Simulation summary

r²SCAN+rVV10 run on α-cristobalite SiO2(101) with 4.9 NH2 per nm², etch step (*O)SiF3 + Cl2(g) → *OCl + SiClF3(g) (Cl2 breaking the last Si-O back bond; once the site has reacted with 2 HF), 1.63 nm² cell (remark: the surface is metastable, as it has a lower form) finished: zero-point correction to the activation barrier (from the adsorbed state) = -0.02 eV, zero-point correction to the transition-state energy (relative to the separated reactants) = 0.01 eV, zero-point correction to the adsorption energy before reaction = 0.02 eV, zero-point correction to the reaction energy (from the separated reactants to the separated products) = -0.02 eV